compound  space group  functional  remark  result  experiment
Be1 Hg4 Mg1 Se6  P3m1, trigonal  r2SCAN  -  ρ_calc 6.716 g cm⁻³; mean distance to the closest neighbouring atom 2.544 angstrom; unit-cell edge length a 4.226 angstrom; c-axis lattice parameter 20.93 angstrom; ⟨dNN⟩ (Hg site, 4-fold coordination) 2.651 angstrom  -
Mo1 Pt8 V1  P4/m, tetragonal  r2SCAN  -  ρ_calc 18.92 g cm⁻³; mean distance to the closest neighbouring atom 2.728 angstrom; unit-cell edge length a 6.211 angstrom; c-axis lattice parameter 3.884 angstrom; ⟨dNN⟩ (Pt site, 12-fold coordination) 2.771 angstrom  -
Co2 Mo3 Pt2 Ta1  Fmm2, orthorhombic  r2SCAN  -  ρ_calc 14.22 g cm⁻³; mean distance to the closest neighbouring atom 2.600 angstrom; unit-cell edge length a 5.407 angstrom; cell parameter along the b axis 7.802 angstrom; c-axis lattice parameter 10.81 angstrom; ⟨dNN⟩ (Pt site, 12-fold coordination) 2.749 angstrom  -
Al2 Co1 Mn1 Ni2 Ti2  P-4m2, tetragonal  PBEsol  -  ρ_calc 6.488 g cm⁻³; mean distance to the closest neighbouring atom 2.510 angstrom; unit-cell edge length a 4.091 angstrom; c-axis lattice parameter 5.824 angstrom; ⟨dNN⟩ (Ni site, 8-fold coordination) 2.511 angstrom  -
Pt2 Se3  Cmcm, orthorhombic  r2SCAN+rVV10  -  ρ_calc 8.891 g cm⁻³; mean distance to the closest neighbouring atom 2.467 angstrom; unit-cell edge length a 5.588 angstrom; cell parameter along the b axis 13.02 angstrom; c-axis lattice parameter 6.441 angstrom; ⟨dNN⟩ (Pt site, 4-fold coordination) 2.487 angstrom  -
Al5 As4 In1 P2  Cm, monoclinic  r2SCAN  -  ρ_calc 3.700 g cm⁻³; mean distance to the closest neighbouring atom 2.425 angstrom; unit-cell edge length a 17.50 angstrom; cell parameter along the b axis 4.011 angstrom; c-axis lattice parameter 8.035 angstrom; interaxial angle β in the conventional cell 103.4 °  -
HfNb2MoAs4  Pmm2  r2SCAN  -  ρ_calc 8.924 g cm⁻³; mean distance to the closest neighbouring atom 2.615 angstrom; unit-cell edge length a 3.450 angstrom; cell parameter along the b axis 3.452 angstrom; c-axis lattice parameter 11.88 angstrom; ⟨dNN⟩ (Hf site, 6-fold coordination) 2.673 angstrom  -
Mg5ZnSe3Te3  P3m1  r2SCAN  -  ρ_calc 3.845 g cm⁻³; mean distance to the closest neighbouring atom 2.600 angstrom; unit-cell edge length a 4.348 angstrom; c-axis lattice parameter 21.28 angstrom; ⟨dNN⟩ (Mg site, 4-fold coordination) 2.674 angstrom  -
Ge1 Mg1 O3  P4mm, tetragonal  r2SCAN+D3(BJ)  -  ρ_calc 4.346 g cm⁻³; mean distance to the closest neighbouring atom 1.850 angstrom; unit-cell edge length a 3.466 angstrom; c-axis lattice parameter 4.610 angstrom; ⟨dNN⟩ (Ge site, 5-fold coordination) 1.832 angstrom  Ge1 Mg1 O3 (ilmenite, R-3): density 4.97 g/cm³
Co4 Ni1 Pt1  P3m1, trigonal  PBEsol  -  ρ_calc 11.85 g cm⁻³; mean distance to the closest neighbouring atom 2.447 angstrom; unit-cell edge length a 2.561 angstrom; c-axis lattice parameter 12.08 angstrom; ⟨dNN⟩ (Pt site, 12-fold coordination) 2.600 angstrom  -
Au2 Co1 Sn1  F-43m, cubic  PBEsol  -  ρ_calc 14.38 g cm⁻³; mean distance to the closest neighbouring atom 2.778 angstrom; unit-cell edge length a 6.415 angstrom; smallest separation between any gold atom and another atom 2.778 angstrom  -
Ge1 Te3 Tl1  P-31m, trigonal  r2SCAN+rVV10  -  ρ_calc 6.836 g cm⁻³; mean distance to the closest neighbouring atom 2.657 angstrom; unit-cell edge length a 7.258 angstrom; c-axis lattice parameter 7.027 angstrom; ⟨dNN⟩ (Tl site, 6-fold coordination) 3.127 angstrom  -
SmAgAuGa2  P4/nmm  PBEsol  -  ρ_calc 9.792 g cm⁻³; mean distance to the closest neighbouring atom 2.700 angstrom; unit-cell edge length a 4.361 angstrom; c-axis lattice parameter 10.61 angstrom; ⟨dNN⟩ (Sm site, 16-fold coordination) 3.380 angstrom  -
Br3 Pb1 Tl1  I4/mcm, tetragonal  r2SCAN  -  ρ_calc 5.680 g cm⁻³; mean distance to the closest neighbouring atom 3.083 angstrom; unit-cell edge length a 8.020 angstrom; c-axis lattice parameter 11.84 angstrom; smallest separation between any lead atom and another atom 2.960 angstrom  -
As4 Fe2 Mn1 Mo1  Pm, monoclinic  r2SCAN  -  ρ_calc 7.517 g cm⁻³; mean distance to the closest neighbouring atom 2.443 angstrom; unit-cell edge length a 5.783 angstrom; cell parameter along the b axis 3.444 angstrom; c-axis lattice parameter 6.237 angstrom; interaxial angle β in the conventional cell 90.49 °  -
Au3 In2 Ni1  P3m1, trigonal  PBEsol  -  ρ_calc 13.56 g cm⁻³; mean distance to the closest neighbouring atom 2.703 angstrom; unit-cell edge length a 3.189 angstrom; c-axis lattice parameter 12.22 angstrom; ⟨dNN⟩ (Ni site, 6-fold coordination) 2.582 angstrom  -
Al3 Co3 Mo1 Ta1  Pmm2, orthorhombic  r2SCAN  -  ρ_calc 8.143 g cm⁻³; mean distance to the closest neighbouring atom 2.509 angstrom; unit-cell edge length a 2.899 angstrom; cell parameter along the b axis 4.358 angstrom; c-axis lattice parameter 8.631 angstrom; ⟨dNN⟩ (Ta site, 14-fold coordination) 2.793 angstrom  -
Sn3 Te5 Zn2  R-3m, rhombohedral  r2SCAN  -  ρ_calc 6.554 g cm⁻³; mean distance to the closest neighbouring atom 3.037 angstrom; unit-cell edge length a 4.308 angstrom; c-axis lattice parameter 53.20 angstrom; ⟨dNN⟩ (Sn site, 6-fold coordination) 3.137 angstrom  -
Al4 As1 B1 N4  R3m, rhombohedral  r2SCAN  -  ρ_calc 3.517 g cm⁻³; mean distance to the closest neighbouring atom 1.857 angstrom; unit-cell edge length a 2.951 angstrom; c-axis lattice parameter 46.90 angstrom; first-shell ⟨d⟩ at the As site 2.133 angstrom  -
Br1 Ca4 H1 N2  R-3m, rhombohedral  r2SCAN  -  ρ_calc 3.063 g cm⁻³; mean distance to the closest neighbouring atom 2.545 angstrom; unit-cell edge length a 3.645 angstrom; c-axis lattice parameter 38.05 angstrom; first-shell ⟨d⟩ at the Ca site 2.516 angstrom  -
C3 Cd1 Ta4  P6_3/mmc, hexagonal  r2SCAN  -  ρ_calc 13.58 g cm⁻³; mean distance to the closest neighbouring atom 2.298 angstrom; unit-cell edge length a 3.136 angstrom; c-axis lattice parameter 25.06 angstrom; first-shell ⟨d⟩ at the Ta site 2.211 angstrom  -
C15 ZrFe2  -  PBEsol  -  ρ_calc 8.140 g cm⁻³; mean distance to the closest neighbouring atom 2.587 angstrom; unit-cell edge length a 6.918 angstrom; ⟨dNN⟩ (Zr site, 16-fold coordination) 2.900 angstrom  density 7.7 g/cm³, a = 7.074 Å (C15 Laves, polycrystal, X-ray diffraction)
VCo2Sn  Fm-3m  PBEsol  -  ρ_calc 9.144 g cm⁻³; mean distance to the closest neighbouring atom 2.569 angstrom; unit-cell edge length a 5.933 angstrom; ⟨dNN⟩ (V site, 8-fold coordination) 2.569 angstrom  a = 5.98 Å (L2_1)
Ag1 Au1 In4  Ama2, orthorhombic  r2SCAN  -  ρ_calc 9.159 g cm⁻³; mean distance to the closest neighbouring atom 2.857 angstrom; unit-cell edge length a 13.10 angstrom; cell parameter along the b axis 12.10 angstrom; c-axis lattice parameter 6.988 angstrom  -
Fe1 Ni2 Sb1  Fm-3m, cubic  PBEsol  not the ground state  ρ_calc 9.432 g cm⁻³; mean distance to the closest neighbouring atom 2.564 angstrom; unit-cell edge length a 5.922 angstrom; ⟨dNN⟩ (Fe site, 8-fold coordination) 2.564 angstrom  -
Mg1 Na1 Rb1 Te2  I-4m2, tetragonal  PBEsol  -  ρ_calc 3.792 g cm⁻³; mean distance to the closest neighbouring atom 3.123 angstrom; unit-cell edge length a 4.730 angstrom; c-axis lattice parameter 15.19 angstrom; ⟨dNN⟩ (Na site, 8-fold coordination) 3.131 angstrom  -
Co1 La1 Si2  Cmcm, orthorhombic  PBEsol  -  ρ_calc 6.059 g cm⁻³; mean distance to the closest neighbouring atom 2.503 angstrom; unit-cell edge length a 4.105 angstrom; cell parameter along the b axis 16.93 angstrom; c-axis lattice parameter 4.006 angstrom; ⟨dNN⟩ (Co site, 4-fold coordination) 2.288 angstrom  -
Ba3TiO5  P-43m  HSE06  -  ρ_calc 5.103 g cm⁻³; mean distance to the closest neighbouring atom 2.214 angstrom; unit-cell edge length a 5.601 angstrom; ⟨dNN⟩ (Ti site, 4-fold coordination) 1.810 angstrom  -
Co4 Cu1 Fe1 Pt6  Pmm2, orthorhombic  PBEsol  -  ρ_calc 16.12 g cm⁻³; mean distance to the closest neighbouring atom 2.617 angstrom; unit-cell edge length a 2.676 angstrom; cell parameter along the b axis 5.364 angstrom; c-axis lattice parameter 10.95 angstrom; ⟨dNN⟩ (Cu site, 12-fold coordination) 2.657 angstrom  -
In2CuVS4  Amm2  PBEsol  -  ρ_calc 4.486 g cm⁻³; mean distance to the closest neighbouring atom 2.346 angstrom; unit-cell edge length a 3.949 angstrom; cell parameter along the b axis 7.312 angstrom; c-axis lattice parameter 12.11 angstrom; ⟨dNN⟩ (V site, 4-fold coordination) 2.234 angstrom  -
C10H4Sb2S2  P2_1/c, monoclinic  r2SCAN+D3(BJ)  -  ρ_calc 2.675 g cm⁻³; mean distance to the closest neighbouring atom 1.339 angstrom; unit-cell edge length a 3.488 angstrom; cell parameter along the b axis 9.074 angstrom; c-axis lattice parameter 17.16 angstrom; interaxial angle β in the conventional cell 99.15 °  -
Mo3 S2 Te6 Zr1  P3m1, trigonal  r2SCAN+rVV10  -  ρ_calc 6.828 g cm⁻³; mean distance to the closest neighbouring atom 2.675 angstrom; unit-cell edge length a 3.504 angstrom; c-axis lattice parameter 27.65 angstrom; ⟨dNN⟩ (Zr site, 6-fold coordination) 2.869 angstrom  -